Computed values

At the rev-vdW-DF2 level, a single Ir atom adsorbed on Ir(111) with 3.9 preadsorbed N atoms per nm² (1.03 nm² cell) shows a shortest bond from adsorbate Ir to surface Ir of 2.57 Å.
According to r²SCAN+rVV10, a vacant O site near the amorphous SiO2/monolayer MoS2 interface (1.8 Å into the amorphous SiO2 from interface 1) (remark: one site in one model; a metastable level in HSE06; includes a wider rearrangement of the stack; the same calculation in HSE06 missed its lab check) has a transition level above valence band of monolayer MoS2 (+2/+1) of 0.99 eV.
At the HSE06 on r²SCAN geometries level, InGaZnO4:Re (R3m, 11.1% substitution on the In site, [Re] = 1.4×10²¹ cm⁻³) (crystal with Ga and Zn in separate layers, periodic array of neutral dopants, at the undoped r2SCAN lattice, no spin-orbit coupling) (remark: this method missed its lab check) shows an optical effective mass along c (undoped host with as many electrons in rigid bands) of 0.534 m_e and an optical effective mass perpendicular to c (undoped host with as many electrons in rigid bands) of 0.424 m_e.
At the HSE06-D3(BJ)//r²SCAN+rVV10 with a CCSD(T) cluster correction level, the etch step (*Ge)SiH3 + HCl(g) → *GeH + SiH3Cl(g) (HCl breaking the last Si-Ge back bond) on H/Ge(111) at a coverage of one H on every top-layer Ge atom (1.25 nm² cell) (remark: r2SCAN+rVV10 missed its lab check on barriers) shows an activation barrier (from the adsorbed state) of 1.66 eV, a transition-state energy (relative to the separated reactants) of 1.48 eV, a reverse barrier (from the adsorbed products) of 2.13 eV and an overall barrier (largest rise from any state to a later one, desorption included) of 1.66 eV.
According to HSE06 on r²SCAN geometries, the 48 Zn atoms in amorphous indium zinc oxide with an atomic In:Zn ratio of 1:2 (defect-free, quenched sample 7) (remark: such values missed their lab check; a learned potential made the glass) has a mean size of the quadrupole coupling C_Q of ⁶⁷Zn (over all) of 21.7 MHz, a mean size of the quadrupole coupling C_Q of ⁶⁷Zn (over the 36 bonded to 4 O) of 21.1 MHz and a mean size of the quadrupole coupling C_Q of ⁶⁷Zn (over the 10 bonded to 5 O) of 17.6 MHz.
According to HSE06 on r²SCAN+rVV10 geometries, polar orthorhombic (Pca21) Hf0.5Zr0.5O2 with Ga on 3.12% of the cation sites and P on 3.12% of the cation sites (stress-free, one quasi-random Hf15Zr15GaPO64 cell, uniform polarization reversal with oxygen crossing the cation planes, through Pbcm) (remark: not checked against measurements) has a switching barrier of 182.9 meV per formula unit.
At the DFT (r2SCAN) level, InAs (F-43m) (in shear on (110) along [001], other stresses relaxed) shows a stiffness of the softest long-wavelength acoustic wave (at 26.2% shear strain) of 1.8 GPa.
At the HSEsol level, the Hf-Mg pair (HfAl–MgAl) in wurtzite aluminum nitride (in its lowest form at each charge) (remark: not checked against measurements) shows a relaxation volume (charge 0) of 11.7 Å³, a slope of the formation energy with tensile biaxial strain in the (001) plane (charge 0) of -333 meV/%, a slope of the formation energy with tensile strain under uniaxial stress along [100] (charge 0, minimum over orientations) of -126 meV/% and a slope of the formation energy with tensile strain under uniaxial stress along [100] (charge 0, maximum over orientations) of -113 meV/%.
At the r²SCAN+rVV10 level, Ca/Hf co-doped SrTiO3 perovskite (2 Ca replacing Sr and 2 Hf replacing Ti per 8 f.u.) (one quasi-random cell, stress-free) (remark: not checked against measurements; the perovskite cell's tilts and polarity may come from its cation order) shows an energy relative to 0.75 perovskite SrTiO3 + 0.25 perovskite CaHfO3 of 106.4 meV per formula unit.
According to r²SCAN molecular dynamics, one impact of a neutral 25 eV Ar atom on bare anatase TiO2(101) (incident along the normal, aimed at a point 0.1 Å from the highest Ti atom, on a line that passes 1.58 Å from O at the top and 0.10 Å from Ti 0.9 Å below the top, slab at 0 K, depths below the host's highest atom, negative above it) (remark: one trajectory, not a mean) has a depth of the projectile (at 45.8 fs) of -0.71 Å, a depth of the projectile (at 62.7 fs) of -1.21 Å, a depth of the projectile (at 79.3 fs) of -1.73 Å, a depth of the projectile (at 96 fs) of -2.25 Å and a depth of the projectile (at 114.4 fs) of -2.82 Å.
According to rev-vdW-DF2//r²SCAN+rVV10, the etch step *In + *OH + HF(g) + NH3(g) → *In-F + H2O(g) + NH3(g) (HF turning OH into H2O, with NH3 as the proton's relay) on hydroxylated In2O3(111) (bixbyite) carrying 3.4 bridging OH groups per nm² (1.78 nm² cell) (remark: not checked against measurements) has a co-adsorption energy of both molecules before reaction (negative if bound) of -1.82 eV, a reaction energy (from the separated reactants to the separated products) of 0.08 eV, a reaction energy (from the separated reactants to the separated products, at the best site found) of -0.37 eV and a reaction energy (from the separated reactants to the adsorbed products, before desorption) of -1.60 eV.
According to ωB97M-V/SMD//B3LYP-D4, the wet-etch reaction in which aqueous NH2O⁻ breaks the Ge-Ge bond of germanium modeled as a GeH(GeH3)2-GeH3 cluster (3 further explicit waters, etchant at 1 mol/L, direct path with no adduct) (remark: this method missed its lab check; ωB97M-V's barriers for Ge and SiGe are far above those from measured etch rates) has a gas-phase electronic part of the Gibbs energy barrier at 25 °C of 84.9 kJ/mol, a continuum solvation part of the Gibbs energy barrier at 25 °C of -1.9 kJ/mol, a zero-point part of the Gibbs energy barrier at 25 °C of -9.5 kJ/mol, a thermal enthalpy part of the Gibbs energy barrier at 25 °C of 2.0 kJ/mol and an entropic (-TΔS) part of the Gibbs energy barrier at 25 °C of 49.8 kJ/mol.
According to ωB97M-V//ωB97X-D3(BJ), the reaction of MoOCl3 with N2H4 to form MoO(NH2NH)Cl2 and HCl in the gas phase (remark: this method missed its lab check on activation energies) has an activation enthalpy at 298 K (from separated reactants, doublet path) of -29.7 kJ/mol.
According to harmonic transition-state theory on optB88-vdW//rev-vdW-DF2, CHCCHCHC* → CCHCHCC* + H* on Al/Cu-terminated η2-CuAl(001) (axes b < c < a) (remark: the same calculation in rev-vdW-DF2 missed its lab check on barriers) has a log10 of the forward rate constant in s⁻¹ (200 °C) of 1.8, a log10 of the forward rate constant in s⁻¹ (300 °C) of 3.9, a log10 of the forward rate constant in s⁻¹ (400 °C) of 5.3 and a log10 of the backward rate constant in s⁻¹ (300 °C, per site at unit coverages) of 5.3.
At the HSE06 on r²SCAN geometries level, an O atom (bonded to 4 In at 2.10 to 2.34 Å) in amorphous indium zinc oxide with an atomic In:Zn ratio of 5:1 (defect-free, quenched sample 6) (remark: such values missed their lab check; a learned potential made the glass) shows a quadrupole coupling C_Q of ¹⁷O of -2.23 MHz.
At the hybrid DFT (HSE06) level, an Ag-for-Si substitution (AgSi) in β-silicon nitride (charge -2, spin 1/2, about Cs symmetry, nucleus: N with 2 Si at 1.66 to 1.67 Å and 1 Ag at 2.04 Å, 2.04 Å from the atom with the most spin) shows a net p spin on the atom (in its PAW sphere) of 0.205 electrons.
At the r²SCAN+rVV10 with HSE06 band edges level, Sr on Bi's site in rhombohedral Bi2Se3 (R-3m) (with the pure elements as reservoirs) (remark: not checked against measurements) shows a formation energy with Fermi level in mid gap of -3.21 eV and a most stable charge with Fermi level in mid gap of -1 e.
At the LAK on r²SCAN geometries level, a Ga atom (neighbours O at 1.87, 1.89, 1.93, 1.99 and 2.01 Å; nearest metal Zn at 2.80 Å; 3.84 Å from the defect) at an O vacancy holding one H (charge 0; as H on metal; the missing O was bonded to 2 Ga and 1 Zn; nearest metals Ga at 1.7 Å, Zn at 2.0 Å, Ga at 2.3 Å, Zn at 3.2 Å and Ga at 3.3 Å) in amorphous In-Ga-Zn-O (In:Ga:Zn = 1:3:6) (remark: a learned potential made the glass; this form is never the stable one in HSE06) shows a net s spin on the atom (in its PAW sphere) of 0.004 electrons, a net p spin on the atom (in its PAW sphere) of 0.004 electrons and a net d spin on the atom (in its PAW sphere) of 0.001 electrons.
At the hybrid DFT (HSE06) level, an O vacancy near the interface of amorphous La2O3 on amorphous SiO2 (4.6 Å into the amorphous SiO2 from interface 2, at a site bonded to 2 Si) (remark: one site in one model; the defect moves or rebonds away from this site; not converged with the cell's size; an unsure charge correction; this method missed its lab check; includes rebonding) shows a mass-weighted displacement ΔQ between the charge states (+2/0) of 48.6 amu^½ Å.
At the r²SCAN+rVV10 level, tetragonal (P42/nmc) Hf0.5Zr0.5O2 with Ge on 3.12% of the cation sites and Ti on 3.12% of the cation sites (stress-free, one quasi-random Hf15Zr15GeTiO64 cell) (remark: this method missed its lab check) shows an energy relative to the polar Pca21 phase of 19.1 meV per formula unit.
According to DFT-PBEsol, Pca2₁ Hf0.75Zr0.25O2 with 6.25% Mg on cation sites, compensated by vacancies on 3.12% of O sites (stress-free, one quasi-random Hf23Zr7Mg2O62 cell, uniform polarization reversal through the tetragonal structure) (remark: the same calculation in r2SCAN+rVV10 missed its lab check; real films switch at far lower fields) has an intrinsic coercive field from the path's steepest slope (forward) of 11.6 MV/cm and an intrinsic coercive field from the path's steepest slope (backward) of 10.3 MV/cm.
At the binary-encounter-Bethe (BEB) theory on Hartree-Fock orbitals with an ωB97M-V threshold level, gaseous SiMeBr (name: bromo(methyl)silicon) (remark: this method missed its lab check) shows a peak total electron-impact ionization cross section of 10.6 Å².
At the PBEsol on HSE06 geometries level, Ca on Ga's site next to interstitial Li in β-Ga2O3 (C2/m) (charge +1, spin 1/2, on the Ga site with 6 O at a mean 2.00 Å, about C1 symmetry, nucleus: O with 3 Ga at 1.86 to 1.95 Å, 2.77 Å from the atom with the most spin) shows an isotropic ¹⁷O hyperfine coupling a of -5.06 MHz, an axial ¹⁷O hyperfine coupling b (A∥ = a + 2b) of -10.8 MHz, a quadrupole coupling eQVzz/h of ¹⁷O of 5.94 MHz and a net spin on the atom (in its Voronoi cell) of 0.067 electrons.
At the ωB97M-V//ωB97X-D3(BJ) level, the reaction of GeCl4 with HBr to form GeBrCl3 and HCl in the gas phase shows a Eckart tunneling factor at the highest transition state (100 °C) of 1.2, a Eckart tunneling factor at the highest transition state (200 °C) of 1.1, a Eckart tunneling factor at the highest transition state (300 °C) of 1.1 and a Eckart tunneling factor at the highest transition state (400 °C) of 1.